{"compound": "clean Rh(111) surface", "system": "surface Rh atom (bonded to 9 Rh, and to 2 C of the adsorbate; level with the adsorbate-free surface's top heavy atom; one of 3 alike) beside the adsorbed product of the step C5H5* → C5H4* + H* (earlier: Cp is adsorbed alone), surface concentration Γ = 1.01 nm⁻²", "method": "RPBE ΔSCF on r2SCAN+rVV10 geometries", "remark": "its lab check passed, but had no case like this; the product may have lower forms", "core-level Rh 3d5/2 binding energy (from the Fermi level, calibrated to one measured line) [eV]": 307.19, "core-level Rh 3d5/2 binding-energy shift (relative to the substrate's own line) [eV]": -0.03}